First-principles data

Formula & Symmetry & Case & Functional & Remark & Result \\
\hline
H/Si(100)-(2×1) with one H at each end of every dimer & - & reaction Si-H* + WCl5 → Si-WCl4* + HCl (ligand exchange on a hydrogen-ended surface), 1.18 nm² cell & transition-state theory on rev-vdW-DF2//r2SCAN+rVV10 & not checked against measurements & log10(k_f/s⁻¹) at 300 °C starting from the adsorbed pre-reaction complex 4.9; log10(k_f/s⁻¹) at 400 °C starting from the adsorbed pre-reaction complex 6.1 \\
clean Cu(111) surface & - & surface Cu atom (bonded to 9 Cu, and to O of the adsorbate; 0.1 Å above the adsorbate-free surface's top heavy atom; one of 3 alike) beside the adsorbed product of the step MoO2Cl2 → MoOCl2* + O*, coverage 1.14 per nm² & r2SCAN ΔSCF on r2SCAN+rVV10 geometries & its lab check passed, but had no case like this; not fully relaxed in its magnetic state; the product may have lower forms & Cu 2p3/2 core-level binding energy relative to E_F (calibrated against one experimental peak) 932.38 eV; Cu 2p3/2 BE shift from the substrate signal -0.42 eV; initial-state contribution to the Cu 2p3/2 core-level shift relative to the substrate peak -0.19 eV; final-state component of the Cu 2p3/2 CLS (referenced to the substrate line) -0.23 eV \\
gas-phase conversion of Ti(CH₃)Cl₃ to Ti(SiCl₃)(CH₃)Cl₂ via silylation by SiHCl₃ with release of HCl & - & - & ωB97X-D3(BJ) & - & molar reaction entropy Δ_rS at T = 298 K and p = 1 bar -1.5 J/(mol K); ΔZPVE from reactants to products -9.8 kJ mol⁻¹ \\
molybdenite (MoS₂) & P6₃/mmc & niobium–oxygen defect pair (Nb_{Mo}–O_{S}), 2H polytype, at the measured lattice, charge -1, Cs symmetry, local vibrational mode: the 2nd highest of 4 & r²SCAN & may lie within the host's longitudinal optical band & kinetic energy distribution (KED) fraction for the O atom in the defect 0.86; mode KE fraction on one Mo at 2.06 Å from defect O (higher of 2 values) 0.05; squared amplitude of the normalised mass-weighted eigenvector on a Mo atom 2.06 Å from the defect O, smaller of 2 such values 0.04; kinetic energy fraction of the mode localized on a Nb neighbor at 2.08 Å from the defect O 0.02; polar angle θ of the displacement relative to c (defect O) 90 ° \\
α-Al₂O₃ & R3̄c & carbon–zinc defect pair (C_{O}–Zn_{Al}), in its lowest form at each charge & r²SCAN & not checked against measurements & (+2/+1) defect level above the top of the valence band 2.26 eV; pressure coefficient of the (+2/+1) charge transition level with respect to the valence band edge -13 meV/GPa; pressure derivative of the (+2/+1) level depth below the conduction-band minimum 62 meV/GPa \\
hydroxylated hexagonal La2O3(0001), with 10.0 OH per nm² & - & reaction O-AlEt2* + H2O → O-AlEt(OH)* + C2H6 (co-reactant's ligand exchange; following O-H* + AlEt3 → O-AlEt2* + C2H6; the grafted Al is bonded to one O and one OH of the surface), 1.20 nm² cell & ωB97M-V//r2SCAN+rVV10 & r2SCAN+rVV10 missed its lab check on barriers; a higher saddle may lie on the way; the barrier may be largely the molecule's release from another site; the saddle covers only a later part of the step; the saddle covers only part of the step & backward barrier from the adsorbed products 2.05 eV \\
(Sr, W) co-doped monoclinic HfO₂ (P21/c) with 3.12% Sr and 3.12% W on the cation sites & - & stress-free, one quasi-random Hf30SrWO64 cell & HSE06 on r2SCAN+rVV10 geometries & not checked against measurements & calculated band-gap energy (counting any defect levels) 3.69 eV \\
gas-phase oxidative addition Rh(hfac)(CO)₂ + SiH₂Cl₂ -> Rh(SiH₂Cl)(hfac)Cl(CO)₂ (hfac = hexafluoroacetylacetonate) & - & hfac: hexafluoroacetylacetonate & ωB97X-D3(BJ) & - & entropy change from separated reactants to the transition state on the singlet potential energy surface at 298 K and 1 bar -179.8 J/(mol K); ΔZPVE from the separated reactants to the singlet TS 1.2 kJ mol⁻¹ \\
rhombohedral YOF & R-3m & Sr on Y's site, with the pure elements as reservoirs & HSE06 & a hybrid suits this metal reservoir poorly; not checked against measurements & formation energy with the Fermi level at midgap 2.62 eV; thermodynamically stable charge state at E_F = E_VBM + E_g/2 -1 e; defect formation energy ΔH_D,q (q = +2, E_F = E_V) 2.68 eV; defect formation energy ΔH_D,q (q = +1, E_F = E_V) 3.32 eV; defect formation energy ΔH_D,q (q = -1, E_F = E_V) 5.94 eV \\
beta-Ga₂O₃ & C2/m & sulfur–hydrogen defect pair (S_{O}–Hᵢ), on the O site with 3 Ga neighbours at a mean 1.91 Å, net spin 0 μB at charge +3 and 1 μB at charge +2 & HISS & a lower electronic state was found; one charge is never the lowest (negative U); the pair isn't bound at some charges; one vibration describes it poorly; such values missed their lab check & S (q = +3, from the q = +2 geometry) 51; ħΩ (charge +3, +3/+2 configuration coordinate) 70 meV; ħΩ (charge +2, +3/+2 configuration coordinate) 37 meV \\
cubic Y2O3 & Ia-3 & Si on Y's site next to Si on Y's site, charge +2, on the Y site with 6 O at 2.25 to 2.33 Å, atom: O with 1 Si at 1.66 Å and 2 Y at 2.30 to 2.32 Å, 1.7 Å from the defect & PBEsol ΔSCF on r2SCAN geometries & such values missed their lab check & O 1s binding energy shift with respect to the pristine bulk 1.10 eV \\
dissociation of adsorbed HI into adsorbed H and I on Rh(111) with 3.0 preadsorbed CH₂CHCH₂ per nm² & - & 1.01 nm² cell & harmonic transition-state theory on r2SCAN+rVV10//rev-vdW-DF2 & the same calculation in rev-vdW-DF2 missed its lab check on clean surfaces' barriers; an adsorbed state may be short-lived; the saddle is mainly another motion than the bond's breaking; the slab's lower magnetic state isn't used & log10(k_1/s⁻¹), forward step, T = 200 °C 10.9; log10(k_1/s⁻¹), forward step, T = 300 °C 11.1; log10(k_1/s⁻¹), forward step, T = 400 °C 11.2 \\
rutile SnO2 & P42/mnm & Mn on Sn's site, charge +1, spin 2, about C2v symmetry, nucleus: Sn with 6 O at 2.02 to 2.25 Å, 3.94 Å from the atom with the most spin, mean of 2 alike & r2SCAN on HSE06 geometries & the isotropic part lacks core polarization & Fermi contact term of the ¹¹⁹Sn hyperfine interaction 23.8 MHz; ¹¹⁹Sn dipolar hyperfine coupling T (A∥ = a_iso + 2T) 0.86 MHz \\
Ge-site-doped SiGe (F-43m) with 7.3×10²⁰ V atoms per cm³ (3.12% of that sublattice) & - & ordered alloy, periodic array of neutral dopants, at the undoped r2SCAN lattice, no spin-orbit coupling & TASK on r2SCAN geometries & not checked against measurements & E_F depth below E_V (undoped host in the RBA, same hole density p) 0.329 eV; rigid-band DOS at E_F of the host at the same p-type carrier concentration 3.6e+21 per eV per cm³ \\
bare (0001)-oriented β-Si₃N₄ surface & - & reacted hexafluoroacetylacetone (enol) (split into C5HF6O2 (on N and Si) and H (on N)), coverage 0.67 per nm² & r2SCAN on r2SCAN+rVV10 geometries & the surface is metastable, as it has a lower form; other products may be lower & vacuum-level shift upon adsorption (vs. the adsorbate-free surface) 0.25 eV \\
GaP & - & niobium substitutional on gallium (Nb_{Ga}), charge +1, spin 1/2, about D2d symmetry, nucleus: Nb with 4 P at 2.42 Å, part of the defect and with the most spin & DD-PBE0 on HSE06 geometries & transition-metal guests' couplings missed their lab check; much of the isotropic part may be the PAW potential's error; the PAW potential put a test molecule's isotropic part far off; the orbital term is left out, and may be large & ⁹³Nb isotropic hyperfine coupling constant -55.6 MHz \\